Simulation summary

compound; symmetry; case; functional; remark; surface energy [J m⁻²]
(01-11)-oriented Li3MgAu2 surface; P-3m1, #164; -; r2SCAN; -; 0.72
(211)-oriented Ga2GeS surface; I-42d, #122; -; r2SCAN; -; 0.70
(100)-oriented Cu3Ru4O12 surface; Im-3, #204; -; r2SCAN; -; 1.41
(130)-oriented Nb10C7 surface; C2/m, #12; -; r2SCAN; -; 2.68
(110)-oriented RuBe4 surface; Cmcm, #63; -; PBEsol; -; 2.49
(20-23)-oriented Ta2V3Ge surface; P63/mmc, #194; -; r2SCAN; -; 2.72
Ni6GaAs; P4/mmm; (113) surface; r2SCAN; -; 1.81
(001)-oriented TiTaN surface; P4/nmm, #129; -; r2SCAN; -; 1.90
(010)-oriented ordered Ba0.25Sr0.75O surface; Cmmm, #65; -; r2SCAN; -; 0.53
(110)-oriented Cu3Ga3SnSe8 surface; P-4, #81; -; r2SCAN; -; 0.45
(111)-oriented MnFe4 surface; Fmmm, #69; -; r2SCAN; -; 2.33
(123)-oriented CdZnSn2As4 surface; I-4, #82; -; r2SCAN+rVV10; may be polar; 0.85